[r2SCAN+rVV10] F-43m BeTe (110)/Fd-3m Ge (110) junction, lattice match 2: work of separation = 1.10 J/m², shortest interfacial contact distance = 2.27 Å, interface dipole Δ = -0.163 eV